Calculated properties

* Ti₂Mo₂C₃ [R3̄m], neutral point defect v_Ti, 28-atom cell, from the pure elements: DFT (r2SCAN) formation energy 7.34 eV
* Y₄CNS₂ [P3̄m1], neutral point defect v_C, 32-atom cell, from the pure elements: PET-OMat-S (machine-learned potential) formation energy 1.62 eV
* TiSn3NbS10 [P3m1], neutral Ti-on-Sn antisite (site 2 of 3), 45-atom cell, from the pure elements: DFT (LDA) (remark: doubtful: it includes the strain energy of another functional's geometry) formation energy -2.41 eV
* Al2PAs [P-4m2], neutral As vacancy, 32-atom cell, from the pure elements: MACE-MPA-0 (machine-learned potential) formation energy 3.29 eV
* HfMoFe4 [F-43m], neutral Mo-on-Hf antisite, 24-atom cell, from the pure elements: MS0 (remark: doubtful) formation energy 0.67 eV
* VW₂CN₂ [P3m1], neutral point defect Va_C, 24-atom cell, from the pure elements: DFT-PBEsol formation energy 2.25 eV
* NbNiCuAl [F4̄3m], neutral point defect v_Nb, 32-atom cell, from the pure elements: hybrid DFT (HSE06) (remark: doubtful: it includes the strain energy of another functional's geometry) formation energy -1.06 eV
* InGa₇P₅As₃ [Cm], neutral point defect v_As (site 1 of 3), 32-atom cell, from the pure elements: hybrid DFT (HSE06) (remark: doubtful: it includes the strain energy of another functional's geometry) formation energy 3.58 eV
* SrBiBS₄ [P1̄], neutral point defect v_Sr, 28-atom cell, from the pure elements: MACE-MPA-0 (machine-learned potential) formation energy 5.70 eV
* YPt₂Cu [P4/mmm], neutral point defect Y_Pt, 32-atom cell, from the pure elements: hybrid DFT (HSE06) (remark: doubtful: it includes the strain energy of another functional's geometry) formation energy 2.86 eV
* ScCu4In3O8 [P2/m], neutral Cu vacancy (site 2 of 2), 32-atom cell, from the pure elements: DFT (r2SCAN) formation energy 1.33 eV
* CaLaRh₂ [P4/mmm], neutral point defect Rh_La, 32-atom cell, from the pure elements: r²SCAN+SOC formation energy 2.87 eV
* Nb₁₀Ge₇ [P3̄1m], neutral point defect v_Nb (site 2 of 3), 34-atom cell, Ge-rich: DFT (r2SCAN) formation energy 1.02 eV
* LaPt2AlSi [P4/nmm], neutral Pt vacancy (4-fold site), 40-atom cell, from the pure elements: hybrid DFT (HSE06) (remark: doubtful: it includes the strain energy of another functional's geometry) formation energy 2.06 eV
* BaAuCu [P6̄m2], neutral point defect Au_Cu, 24-atom cell, from the pure elements: r²SCAN+SOC formation energy -1.00 eV
* Mg4LaZn [Pmma], neutral Zn vacancy, 24-atom cell, from the pure elements: DFT (r2SCAN) formation energy 0.92 eV